Within r²SCAN, Ca2RhGa2 (space group C2/m) (remark: metallic, and in good metals electrons carry most of the heat) is found to have a bulk over shear modulus of 2.14, a longitudinal sound speed of 4.36 km/s, a transverse sound speed of 2.34 km/s, a mean sound speed of 2.62 km/s, a Debye temperature of 277 K and a minimum lattice thermal conductivity of 0.64 W/(m K). Within r²SCAN, Hf<sub>6</sub>Al<sub>6</sub>N (space group Fd-3m) (remark: metallic, and in good metals electrons carry most of the heat) is found to have a bulk over shear modulus of 1.42, a longitudinal sound speed of 5.34 km/s, a transverse sound speed of 3.22 km/s, a mean sound speed of 3.56 km/s, a Debye temperature of 411 K and a minimum lattice thermal conductivity of 0.99 W/(m K). Within r2SCAN+rVV10, Ba2PtSe (space group R-3m) is found to have a bulk over shear modulus of 1.94, a longitudinal sound speed of 3.23 km/s, a transverse sound speed of 1.79 km/s, a mean sound speed of 1.99 km/s, a Debye temperature of 183 K and a minimum lattice thermal conductivity of 0.36 W/(m K). Within r²SCAN, Sr<sub>2</sub>Ag<sub>2</sub>SeSF<sub>2</sub> (space group P4mm) is found to have a bulk over shear modulus of 2.05, a longitudinal sound speed of 4.21 km/s, a transverse sound speed of 2.29 km/s, a mean sound speed of 2.56 km/s, a Debye temperature of 283 K and a minimum lattice thermal conductivity of 0.68 W/(m K). La2MgAl (space group Fm-3m) was studied in r²SCAN (remark: metallic, and in good metals electrons carry most of the heat), where its bulk over shear modulus equals 1.60, its longitudinal sound speed equals 4.05 km/s, its transverse sound speed equals 2.36 km/s, its mean sound speed equals 2.62 km/s, its Debye temperature equals 253 K and its minimum lattice thermal conductivity equals 0.51 W/(m K). C15H14N2O (space group P-1) was studied in r2SCAN+rVV10, where its bulk over shear modulus equals 2.40, its longitudinal sound speed equals 3.86 km/s, its transverse sound speed equals 2.00 km/s, its mean sound speed equals 2.23 km/s, its Debye temperature equals 321 K and its minimum lattice thermal conductivity equals 1.0 W/(m K). Cu<sub>3</sub>Au<sub>2</sub>Al<sub>2</sub> (space group C2/m) was studied in r²SCAN (remark: metallic, and in good metals electrons carry most of the heat), where its bulk over shear modulus equals 3.18, its longitudinal sound speed equals 4.38 km/s, its transverse sound speed equals 2.06 km/s, its mean sound speed equals 2.32 km/s, its Debye temperature equals 286 K and its minimum lattice thermal conductivity equals 0.81 W/(m K). Within r²SCAN, SrCuF<sub>6</sub> (space group P-1) is found to have a bulk over shear modulus of 2.28, a longitudinal sound speed of 4.29 km/s, a transverse sound speed of 2.26 km/s, a mean sound speed of 2.52 km/s, a Debye temperature of 327 K and a minimum lattice thermal conductivity of 0.93 W/(m K). Na2CoS2 (space group Ibam) was studied in r²SCAN, where its bulk over shear modulus equals 2.29, its longitudinal sound speed equals 4.61 km/s, its transverse sound speed equals 2.42 km/s, its mean sound speed equals 2.71 km/s, its Debye temperature equals 296 K and its minimum lattice thermal conductivity equals 0.71 W/(m K). Within r²SCAN, Ni<sub>9</sub>AlB<sub>8</sub> (space group Cmcm) (remark: metallic, and in good metals electrons carry most of the heat) is found to have a bulk over shear modulus of 2.54, a longitudinal sound speed of 7.43 km/s, a transverse sound speed of 3.77 km/s, a mean sound speed of 4.23 km/s, a Debye temperature of 618 K and a minimum lattice thermal conductivity of 2.0 W/(m K). Within r²SCAN, WMo (space group Cm) (remark: metallic, and in good metals electrons carry most of the heat) is found to have a bulk over shear modulus of 2.06, a longitudinal sound speed of 5.76 km/s, a transverse sound speed of 3.12 km/s, a mean sound speed of 3.49 km/s, a Debye temperature of 414 K and a minimum lattice thermal conductivity of 1.1 W/(m K). Within r²SCAN, TiPdPt (space group Pnma) (remark: metallic, and in good metals electrons carry most of the heat) is found to have a bulk over shear modulus of 3.60, a longitudinal sound speed of 4.66 km/s, a transverse sound speed of 2.10 km/s, a mean sound speed of 2.37 km/s, a Debye temperature of 284 K and a minimum lattice thermal conductivity of 0.80 W/(m K).